PbBiVO5 (P-1) was studied in HSE06 hybrid DFT, where its calculated lowest direct bandgap equals 4.06 eV.
Within r2SCAN meta-GGA, the (0001) surface of LiCu₂P (P-3m1, no. 164) (slab: large) is found to have a ΔE_H* (r2SCAN) of 0.11 eV, a ΔE_ads(CO) at the r²SCAN level of -0.38 eV and an E_ads(H) − E_ads(CO) (r²SCAN) of 0.49 eV.
Within r2SCAN meta-GGA, Mn₅Ga₂N (Cmmm, no. 65) is found to have a G of 77 GPa and a modulus of elasticity in tension of 184 GPa.
GdZr3N4 (Pm-3m) was studied in r2SCAN meta-GGA, where its total magnetic moment per atom equals 0.00 μB/atom.
Within r2SCAN meta-GGA, Cs₂Na₁₀Pt₁₃Cu₆Au₄ (C2/m, no. 12) is found to have a ΔEf of -0.31 eV/atom.
Within the RPA on formation and cohesion (on r²SCAN's orbitals), Ti2Ge (P-62m) (remark: from hcp Ti) is found to have an E_f (RPA) of -0.65 eV/atom.
boron antimonide (F-43m, no. 216) was studied in r2SCAN meta-GGA, where its mass per unit volume equals 6.09 g/cm³, its energy above the lowest-energy combination of other phases equals 305 meV per atom and its cohesion energy equals 4.04 eV/atom.
Ba₂PtH₄ (Pnma, no. 62) was studied in r²SCAN+rVV10, where its G equals 23 GPa and its modulus of elasticity in tension equals 58 GPa.
The (331) surface of NiZnSi (F-43m) (no spin) was studied in r2SCAN meta-GGA, where its specific surface energy equals 1.40 J m⁻².
Hf₂Co₃Ni (R-3m, no. 166) was studied in r2SCAN meta-GGA, where its volume per atom equals 13.7 Å3/atom.
Within r2SCAN meta-GGA, PtRuO4 (Cmmm) is found to have a G of 95 GPa and a modulus of elasticity in tension of 253 GPa.
The (1 5 0) surface of LuNi (Cmcm, no. 63) (nonmagnetic calculation) was studied in r2SCAN meta-GGA, where its specific surface energy equals 1.42 J m⁻².
A neutral Cd vacancy in MgCdSn2As4 (I-4) was studied in r2SCAN meta-GGA, where its net magnetic moment of the vacancy supercell relative to the pristine supercell equals 0.00 Bohr magnetons.
GaAl₂N₃ (Imm2, no. 44) was studied in r2SCAN meta-GGA, where its G equals 125 GPa and its modulus of elasticity in tension equals 312 GPa.
In the lab, LiFeO2 (tetragonal, I41/amd) shows an ordered moment of 4.5 μB (for Fe, 77 K). lithium iron dioxide (P6₃mc, no. 186) was studied in HSE06 hybrid DFT, where its largest atom-resolved magnetic moment equals 4.01 Bohr magnetons and its saturation magnetization equals 1.48 T.
(H₃O)₂(N₂O₅)(NO₃)₂ (C2, no. 5) was studied in HSE06 hybrid DFT, where its calculated lowest direct bandgap equals 5.19 eV.